Computed values

Task: estimate the PBEsol result for Al$_{11}$Cr$_4$ (space group P$\bar{1}$) (under uniaxial strain of +3.6% in the [100] direction).
Answer: calculated band gap E$_g$ 0.00 eV

Task: estimate the B3PW91 result for CrVF6 (space group R-3).
Answer: calculated band gap E$_g$ 3.61 eV

Task: estimate the HSE06 result for KNaO$_4$Zn$_3$ (space group Cm) (+0.75% (001) biaxial strain).
Answer: calculated band gap E$_g$ 2.85 eV

Task: estimate the r2SCAN result for As$_8$Ga$_3$In$_5$ (space group Pmm2) (Pmm2 configuration, 54% heteroatomic pairs).
Answer: calculated band gap E$_g$ 0.17 eV